Task: estimate the PBEsol result for the (100) surface of ScRu2P2 (space group I4/mmm) (4.0 Å film).
Answer: surface energy 2.15 J m-2

Q: What does r2SCAN give for a neutral Au vacancy in Mg4Rh2AuCu (space group R-3m) (32-atom cell, from the pure elements)?
A: The E_form is 1.51 eV.

Q: What does HISS give for ordered Li2TlI0.5Cl2.5 (space group I-42m)?
A: The mean atomic volume is 25.1 Å³ per atom.

Q: What does HISS give for the (010) surface of CsK2Br3 (space group Immm) (3.4 Å film)?
A: The ionization potential is 6.91 eV.

Task: estimate the r2SCAN+D3(BJ)+SOC result for a tungsten substitutional on vanadium in HfV6Ge6 (space group P6/mmm) (substitution level 1/18) (remark: doubtful: it includes the strain energy of another functional's geometry).
Answer: ΔE_sub 1.03 eV

Task: estimate the r2SCAN result for a cadmium substitutional on magnesium (site 1 of 2) in Mg3Pt12Ge (space group P4/mmm) (substitution level 1/6).
Answer: DOS near EF (about ±0.4 eV) 0.674 states/eV per atom

Task: estimate the rev-vdW-DF2 result for a tellurium substitutional on antimony (site 1 of 3) in ordered AlP0.25As0.375Sb0.375 (space group Cm) (substitution level 1/12) (remark: doubtful: it includes the strain energy of another functional's geometry).
Answer: ΔE_sub 0.06 eV

Q: What does N12 give for NbCoAl (space group Pnma)?
A: The theoretical energy band gap is 0.00 eV.